With HSE06, we obtain for neutral Y_Ru in YRuSi (P4/nmm) (24-atom cell) a density of states within about 0.4 eV of the Fermi level of 0.461 states/eV per atom.
Calculations on a 2D sheet of Na2TcI6 (R-3) (3 layers) with LDA yield a density of states within about 0.2 eV of the Fermi level of 1.162 states/eV per atom.
With DD-r²SCANH, we obtain for CaB2SiO6 (R-3) a calculated widest gap near the Fermi level of 9.768 eV and a calculated gap between filled and empty levels of 9.768 eV.
Calculations on LiUFe4P4 (Cmmm) with PBEsol yield a density of states within about 0.4 eV of the Fermi level of 0.880 states/eV per atom.